Task: estimate the MVS result for La8Pt2Se2TeS3 [C2/m].
Answer: DOS near EF (about ±0.4 eV) 0.641 states/eV per atom

Task: estimate the DFT-LDA result for B2 IrAl [Pm-3m] (+1.5% biaxial strain in the (111) plane).
Answer: E_strain 8.618 meV per atom and average in-plane stress (tensile positive) 6.943 GPa

Q: What does GGA-PBEsol give for Fe7Ni [Pmmm] (+2% biaxial strain in the (100) plane)?
A: The distance from nickel to the furthest atom in its first coordination sphere is 2.453 Å and the ε⊥ (normal to the (100) plane) is -2.313 %.

Q: What does TM give for bcc tungsten?
A: The DOS near EF (about ±0.2 eV) is 0.422 states/eV per atom and the Fermi velocity averaged over the Fermi surface is 8.007 10⁵ m/s.